DFT results

Task: estimate the LDA result for a Zn2SeTe(11-20) slab (space group P3m1, no. 156) (4.1 Å thick film) (remark: doubtful: it includes the strain energy of another functional's geometry).
Answer: E_surf 0.42 J/m^2

Q: What does PBE give for the (010) surface of HfZrC2 (space group Pmmn) (4.6 Å film) (remark: doubtful)?
A: The work function is 3.06 eV.

Q: What does PBE give for AgAl (space group R-3m, no. 166)?
A: The lattice parameter a is 2.963 Å, the lattice constant c is 13.38 Å, the ρ is 6.603 g/cm3, the mean distance to the closest neighbouring atom is 2.811 Å and the shortest interatomic distance is 2.811 Å.

Q: What does LDA give for a 2D form of ZrSnS4 (space group P2/m, no. 10) (number of layers: 1)?
A: The electron affinity (EA) is 6.56 eV.